compound	case	functional	remark	vibrational frequency in the harmonic approximation [cm⁻¹]
bare low-quartz SiO2(0001) closed by Si-O-Si bridges	band of the rock of CH3 bonded to N (the 2nd highest in wavenumber of 4 such; one mode per cell) at the reacting site after the step SiMe3(NMe2) → SiMe3* + NMe2*, cell area 1.4 nm²	rev-vdW-DF2	such values missed their lab check in r2SCAN+rVV10; the product may have lower forms	1126